DFT results

A neutral Pt vacancy (site 5 of 5) in Pt5SSe8Te (P3m1) (45-atom cell, from the pure elements) was studied in LDA (remark: doubtful: it includes the strain energy of another functional's geometry), where its formation energy equals 2.3 eV. Within MACE-MPA-0 (machine-learned potential), N_Ni⁰ in W3Ni2N (tungsten nickel nitride) (#213) (24-atom cell, from the pure elements) is found to have a formation energy of 2.9 eV. A neutral Al vacancy (site 3 of 3) in GaAlO3 (Cm) (30-atom cell, from the pure elements) was studied in MACE-MPA-0 (machine-learned potential), where its formation energy equals 11.4 eV. Within PET-MAD-S 1.6 (machine-learned potential), Zr_W⁰ in HfZrW2C4 (hafnium zirconium tungsten carbide) (#12) (32-atom cell, from the pure elements) is found to have a formation energy of -2.2 eV.